| Formula | Case | Functional | Remark | Result |
|---|---|---|---|---|
| one argon atom introduced into the amorphous W2N structure | in one cell, at the most stable site, with nearby atoms W 2.63, N 2.65, N 2.70, N 2.70, N 2.77, N 2.80, N 2.85, W 3.04, W 3.09, W 3.26, W 3.30, W 3.32, W 3.33 Å away | DFT (r2SCAN) | a most stable site has a host atom moved to another place, and a lower one may have been missed; a learned potential made the glass | Bader charge of Ar -0.07 e; rough partial volume of Ar 14.3 Å³; largest displacement of a host atom (one of N) 2.22 Å |
| Na2Si2O5 (amorphous) | one Ar atom, at one cell's bottleneck, in a ring of 4 Na, 3 Si and 7 O atoms, centred 0.98 Å from the nearest atom of the undisturbed glass, closest contact Ar to O 2.71 Å, at the transition state | r2SCAN+rVV10 | a learned potential made the glass; bonds of the glass change | Bader charge of Ar -0.03 e; largest displacement of an atom of the glass 2.49 Å; strain energy of the glass 1.35 eV; strain energy that stays once the gas is removed 0.36 eV |